First-principles data

Crystal, Symmetry, Case, Theory, Calculated band gap [eV]
In3GaSe3S, No. 156, "(0001) plane strained biaxially by +1%, remaining dimensions unchanged", HSE06, 1.1
ScCu2InO4, No. 12, -1% (001) biaxial strain, PBE, 1.2